| Formula | Space group | Case | Method | Result |
|---|---|---|---|---|
| rhombohedral Ni3Pt4 | R3 | - | r2SCAN | principal EFG component V_zz at the Ni site 1.62 ×10²¹ V/m²; (V_xx − V_yy)/V_zz at the Ni site 0.36; abs(C_Q) for Ni 6.35 MHz; highest pure quadrupole resonance frequency of nickel 3.24 MHz |
| monoclinic ZnSnAsP | Cc | 119Sn Mössbauer spectrum | r2SCAN | isomer shift at Sn nuclei (CaSnO3 or SnO2 standard) 1.73 mm/s; Sn quadrupole splitting -0.04 mm/s; principal EFG component V_zz at the Sn site 0.47 ×10²¹ V/m²; (V_xx − V_yy)/V_zz at the Sn site 0.30 |
| tetragonal Au5SnSi | P4/mmm | - | r2SCAN | principal EFG component V_zz at the Sn site -3.26 ×10²¹ V/m²; (V_xx − V_yy)/V_zz at the Sn site 0.00; principal EFG component V_zz at the Si site 2.32 ×10²¹ V/m²; (V_xx − V_yy)/V_zz at the Si site 0.00 |
| monoclinic Y3Ag2Si4 | C2/m | - | r2SCAN | bulk modulus B 96 GPa |
| TaPd6Cu | P4/mmm | - | r2SCAN | D(E_F) with spin-orbit interaction 0.67 per eV per atom |
| AgGe2Te3 | Immm | - | r2SCAN+rVV10 | shortest Ge–Te distance 2.89 angstrom; shortest Ag–Te distance 2.91 angstrom |
| orthorhombic Ca2Au3Al2 | Cmcm | - | r2SCAN | average atomic basin volume of calcium from Bader analysis 13.9 Å^3; average atomic basin volume of gold from Bader analysis 34.1 Å^3; average atomic basin volume of aluminum from Bader analysis 9.6 Å^3 |
| orthorhombic CoRuAlSi | Pmmm | - | r2SCAN | principal EFG component V_zz at the Co site -1.86 ×10²¹ V/m²; (V_xx − V_yy)/V_zz at the Co site 0.28; abs(C_Q) for Co 18.8 MHz; highest pure quadrupole resonance frequency of cobalt 4.01 MHz; principal EFG component V_zz at the Ru site 1.53 ×10²¹ V/m²; (V_xx − V_yy)/V_zz at the Ru site 0.00 |
| orthorhombic MgZn2Ga5 | Immm | - | r2SCAN | reflectance at a wavelength of 450 nm 81 %; reflectance at a wavelength of 550 nm 82 %; reflectance at a wavelength of 633 nm 82 %; reflectance at a wavelength of 650 nm 81 % |
| La4In | I4/m | - | r2SCAN | n(La 5d) per atom summed over filled states 2.3; mean energy of the filled lanthanum 5d states measured from the Fermi level -1.04 eV; n(La 4f) per atom summed over filled states 0.1; mean energy of the filled lanthanum 4f states measured from the Fermi level -0.70 eV; n(In 5s) per atom summed over filled states 1.2; mean energy of the filled indium 5s states measured from the Fermi level -5.29 eV |
| cubic MnCu7 | Fm-3m | - | r2SCAN | interband part of Im ε(ω) at a photon energy of 3 eV 9.1; interband part of Im ε(ω) at a photon energy of 5 eV 7.5 |
| tetragonal Sr5Zn2In | I4/mcm | - | r2SCAN | plasma frequency 2.32 eV; rms Fermi velocity ⟨v_F²⟩^(1/2) 3.74 ×10⁵ m/s; figure of merit ρ_0λ 35.7 ×10⁻¹⁶ Ω m²; minimum plasma energy ħω_p 1.41 eV; maximum plasma frequency 2.66 eV; resistivity × MFP along the best axis 27.7 ×10⁻¹⁶ Ω m² |
| tetragonal Sc2Ir5P2 | P4/mmm | - | r2SCAN | CIELAB lightness L* 80; CIELAB a* (+ red, − green) 0.00; b* coordinate in CIELAB colour space 3; chroma in the CIE L*a*b* colour space 3 |
| monoclinic C7H6BNO3 | P21/c | - | r2SCAN+rVV10 shifted to the HSE06 gap | refractive index in the long-wavelength limit 1.79; high-frequency dielectric constant 3.20; real refractive index (589 nm) 1.84; birefringence in the long-wavelength limit 0.312; optical birefringence at 589 nm 0.337; Abbe number (ν_d) 21 |
| MnFeGaO4 | Imma | - | r2SCAN+U | elastic constant C11 285 GPa; elastic constant C12 100 GPa; elastic constant C13 151 GPa; elastic constant C22 282 GPa; elastic constant C23 151 GPa; elastic constant C33 236 GPa |
| monoclinic Mg2TaNi3Sb3 | Cc | - | r2SCAN | formation enthalpy -0.47 eV per atom |